Calculated properties

Within r2SCAN, Co at the (20-21)[1-210] symmetric tilt grain boundary in hcp Ru (substituting for Ru, 1.39 solute atoms per nm²) is found to have a min. Co-Ru interatomic distance, d_min of 2.33 angstrom, a cobalt solute charge by Bader partitioning of 0.14 e and an additional expansion perpendicular to the boundary plane vs. the clean boundary of -0.03 angstrom.